Calculated properties

crystal, case, theory, remark, change in the same atom's Si 2p binding energy on introducing the defect [eV]
atomistic model 4 of SiO2 on the (001) surface of silicon, Si atom (bonded to 4 O at 1.53 to 1.69 Å; 1.5 Å from the defect's centre; 8.0 Å into the amorphous SiO2 from the interface) at an O dangling bond (backed by one Si) (charge -1; 7.5 Å into the amorphous SiO2 from the interface) in a stack, r²SCAN ΔSCF on HSE06 geometries, atoms' shifts narrowly missed their lab check; one small model of the interface; the frozen core made Si's shifts 12% too large in test molecules, -2.82